CaMn$_2$O$_4$ (space group P-1, no. 2)
functional: r²SCAN+U
electrons per atom (filled shells, Mn 3d): 4.9
band centre from the valence band top (filled shells, Mn 3d): -3.30 eV
electrons per atom (filled shells, O 2p): 5.1
band centre from the valence band top (filled shells, O 2p): -2.96 eV

NiPt (space group Pmmn, no. 59)
functional: DFT-r2SCAN
electrons per atom (filled shells, Ni 3d): 8.7
band centre from the Fermi level (filled shells, Ni 3d): -2.18 eV
electrons per atom (filled shells, Pt 5d): 9.0
band centre from the Fermi level (filled shells, Pt 5d): -3.75 eV

BiF$_6$O$_2$ (space group P-1, no. 2)
functional: r²SCAN+rVV10
electrons per atom (filled shells, Bi 6s): 0.9
band centre from the valence band top (filled shells, Bi 6s): -7.75 eV
electrons per atom (filled shells, Bi 6p): 0.8
band centre from the valence band top (filled shells, Bi 6p): -3.30 eV
electrons per atom (filled shells, O 2p): 3.3
band centre from the valence band top (filled shells, O 2p): -6.64 eV

Ag$_2$In$_3$Mg$_3$Rh (space group P-62m, no. 189)
functional: DFT-r2SCAN
electrons per atom (filled shells, In 5p): 2.7
band centre from the Fermi level (filled shells, In 5p): -3.08 eV

AsSe$_3$Y$_4$ (space group I4/mmm, no. 139)
functional: DFT-r2SCAN
electrons per atom (filled shells, Y 4d): 2.1
electrons per atom (filled shells, As 4s): 1.5
band centre from the Fermi level (filled shells, As 4s): -11.70 eV
electrons per atom (filled shells, As 4p): 3.9
band centre from the Fermi level (filled shells, As 4p): -3.55 eV
electrons per atom (filled shells, Se 4p): 4.6

C$_{14}$H$_9$ClN$_2$ (space group P2$_1$, no. 4)
functional: r²SCAN+rVV10
electrons per atom (filled shells, C 2p): 2.8
band centre from the valence band top (filled shells, C 2p): -4.79 eV
electrons per atom (filled shells, H 1s): 0.7
band centre from the valence band top (filled shells, H 1s): -5.69 eV
electrons per atom (filled shells, N 2p): 3.5
band centre from the valence band top (filled shells, N 2p): -3.65 eV

AuCdCe (space group P-62m, no. 189)
functional: DFT-r2SCAN
electrons per atom (filled shells, Ce 5d): 2.4
band centre from the Fermi level (filled shells, Ce 5d): -2.22 eV
electrons per atom (filled shells, Ce 4f): 1.2
band centre from the Fermi level (filled shells, Ce 4f): -0.34 eV
electrons per atom (filled shells, Au 5d): 9.6
band centre from the Fermi level (filled shells, Au 5d): -4.97 eV

AlCa$_3$In$_3$ (space group C2/m, no. 12)
functional: DFT-r2SCAN
electrons per atom (filled shells, In 5s): 1.3
band centre from the Fermi level (filled shells, In 5s): -5.47 eV
electrons per atom (filled shells, In 5p): 2.8
band centre from the Fermi level (filled shells, In 5p): -1.82 eV
electrons per atom (filled shells, Al 3p): 2.5
band centre from the Fermi level (filled shells, Al 3p): -2.64 eV

N$_2$PTi$_4$Zn (space group P-6m2, no. 187)
functional: DFT-r2SCAN
electrons per atom (filled shells, N 2p): 4.2
band centre from the Fermi level (filled shells, N 2p): -5.42 eV

YPd5Sn2 (space group Immm)
functional: DFT-r2SCAN
electrons per atom (filled shells, Sn 5p): 2.5
band centre from the Fermi level (filled shells, Sn 5p): -3.43 eV

Hf$_2$InRu (space group P4/mmm, no. 123)
functional: DFT-r2SCAN
electrons per atom (filled shells, Hf 5d): 2.9
band centre from the Fermi level (filled shells, Hf 5d): -2.61 eV
electrons per atom (filled shells, Ru 4d): 7.3
band centre from the Fermi level (filled shells, Ru 4d): -3.04 eV
electrons per atom (filled shells, In 5s): 1.0
band centre from the Fermi level (filled shells, In 5s): -6.31 eV

HO$_5$Rb$_5$Si (space group C2/m, no. 12)
functional: DFT-r2SCAN
electrons per atom (filled shells, O 2p): 5.3
band centre from the valence band top (filled shells, O 2p): -1.55 eV

NpRb$_3$Sb$_2$Te$_6$ (space group C2/m, no. 12)
functional: r²SCAN+rVV10
electrons per atom (filled shells, Rb 4p): 6.0
band centre from the valence band top (filled shells, Rb 4p): -11.54 eV
electrons per atom (filled shells, Np 6d): 1.9
electrons per atom (filled shells, Np 5f): 4.2
band centre from the valence band top (filled shells, Np 5f): -0.32 eV
electrons per atom (filled shells, Sb 5s): 2.0

BeLa$_3$S$_7$Ti (space group P6$_3$, no. 173)
functional: DFT-r2SCAN
electrons per atom (filled shells, La 5d): 1.7
electrons per atom (filled shells, La 4f): 0.2
band centre from the valence band top (filled shells, La 4f): -2.54 eV
electrons per atom (filled shells, Ti 3d): 2.7
band centre from the valence band top (filled shells, Ti 3d): -3.24 eV
electrons per atom (filled shells, S 3p): 4.6

HgK$_4$Sb$_2$ (space group R-3m, no. 166)
functional: r²SCAN+rVV10
electrons per atom (filled shells, K 3p): 6.0
band centre from the valence band top (filled shells, K 3p): -14.59 eV
electrons per atom (filled shells, Hg 5d): 9.9
band centre from the valence band top (filled shells, Hg 5d): -7.07 eV
electrons per atom (filled shells, Sb 5s): 1.8
band centre from the valence band top (filled shells, Sb 5s): -8.02 eV

AgBiCl$_6$Na (space group C2/c, no. 15)
functional: r²SCAN+rVV10
electrons per atom (filled shells, Ag 4d): 9.5
band centre from the valence band top (filled shells, Ag 4d): -2.96 eV
electrons per atom (filled shells, Bi 6s): 2.0
band centre from the valence band top (filled shells, Bi 6s): -8.90 eV
electrons per atom (filled shells, Bi 6p): 1.8
electrons per atom (filled shells, Cl 3p): 5.5